DFT results

PBEsol run on Co3IrN (Pm-3m) finished: formation energy = 0.1 eV atom⁻¹
WC run on HfGaS2 (R-3m) (remark: doubtful: it includes the strain energy of another functional's geometry) finished: formation energy = -1.1 eV atom⁻¹